{"formula": "MgHgZn2Te4", "sg": "I-42m", "xc": "HSE", "volumetric mass density [g cm⁻³]": 5.680, "average distance from each atom to its closest neighbor [angstrom]": 2.710, "cell parameter a [angstrom]": 6.296, "c-axis lattice parameter [angstrom]": 12.77, "average distance from Te to its 4 nearest neighbors [angstrom]": 2.741}
{"formula": "Ac2NOCl", "sg": "P3m1", "case": "neutral native N interstitial, 30-site supercell", "xc": "r²SCAN", "maximum host-atom displacement [angstrom]": 1.231}
{"formula": "Ta5Pt", "sg": "C2/m", "case": "(100) surface, 4.8 Å film", "xc": "HSE", "computed band gap Eg [eV]": 0.00}
{"formula": "CrB-type ScSi", "sg": "Cmcm", "case": "Ta substituting for Sc, 1 in 14", "xc": "r²SCAN", "DOS within ~0.4 eV of EF [states/eV per atom]": 0.474}
{"formula": "(1 0 0) BeCN2 surface", "sg": "I-4m2", "case": "8.9 Å thick layer", "xc": "WC", "E_vac − E_CBM [eV]": 2.12}
{"formula": "scandium dioxide", "sg": "C2/m", "xc": "HSE", "computed widest gap in the density of states around EF [eV]": 5.309, "computed electronic gap between occupied and empty levels [eV]": 5.309}
{"formula": "L12 PdCu3", "sg": "Pm-3m", "case": "In atom occupying a Cu lattice site, 1 of 24 replaced", "xc": "r²SCAN+rVV10", "DOS within ~0.4 eV of EF [states/eV per atom]": 0.289}
{"formula": "(1 0 0) SrPdAl3 surface", "sg": "I4mm", "case": "10.8 Å thick layer", "xc": "optB88-vdW", "remark": "doubtful: it includes the strain energy of another functional's geometry", "surface formation energy [J/m2]": 1.11}
{"formula": "TiNb2Mn3", "sg": "P4/mmm", "xc": "r²SCAN", "DOS within ~0.2 eV of EF [states/eV per atom]": 0.513, "spin polarisation in the vicinity of the Fermi level [%]": -45.48, "highest spin magnetic moment among all atomic sites [Bohr magnetons]": 0.419}
{"formula": "K2H2SeS", "sg": "P1", "xc": "r²SCAN", "conduction-band effective mass [m_0]": 0.49}
{"formula": "(1 0 0) BaMgGa3 surface", "sg": "I-4m2", "case": "9.0 Å thick layer", "xc": "GGA-PBEsol", "surface formation energy [J/m2]": 0.84}
{"formula": "half-Heusler LiAlSi", "case": "As atom occupying a Si lattice site, 1 of 16 replaced", "xc": "HSE", "remark": "doubtful: it includes the strain energy of another functional's geometry", "energy of substitution [eV]": -0.44}